First-principles data

Within r2SCAN+rVV10, the etch step (*O)3Si(OH) + HF(g) + HF(g) → (*O)3SiF + HF(g) + H2O(g) (HF replacing OH, with a second HF as the proton's relay) on α-cristobalite SiO2(101) with 4.9 ≡Si-OH per nm² (one OH per surface Si bearing it) (1.63 nm² cell) (remark: not checked against measurements) is found to have a co-adsorption energy of both molecules before reaction (negative if bound) of -1.17 eV, a reaction energy (from the separated reactants to the separated products) of -0.34 eV, a reaction energy (from the separated reactants to the adsorbed products, before desorption) of -1.76 eV and a desorption energy of both gaseous products of 1.42 eV.
Within RPBE//r2SCAN+rVV10, the etch step (*Si)SiH3 + HF(g) + H2O(g) → *SiH + H2O(g) + SiH3F(g) (HF breaking the last Si-Si back bond, with H2O as the proton's relay) on Si(111), with one H on each top Si atom (1.15 nm² cell) (remark: not checked against measurements) is found to have a co-adsorption energy of both molecules before reaction (negative if bound) of -0.25 eV, a reaction energy (from the separated reactants to the separated products) of -1.04 eV, a reaction energy (from the separated reactants to the adsorbed products, before desorption) of -0.90 eV and a desorption energy of both gaseous products of -0.13 eV.